According to HSE06, AgAlSe2O8 [C2/m] has a shortest Ag–X distance (X in the first shell) of 2.322 angstrom and a maximum first-shell Ag–neighbour separation r_max of 2.322 angstrom.